- CaCu2Zn3 in P6/mmm: PBEsol total magnetic moment per atom 0.00 μB per atom
- rocksalt SnAs in #225: r²SCAN crystallographic density D_x 6.77 g/cm^3, energy above the convex hull of competing phases 29 meV per atom, cohesive energy (E_coh) 3.11 eV per atom, density of states at the Fermi level 0.31 per eV per atom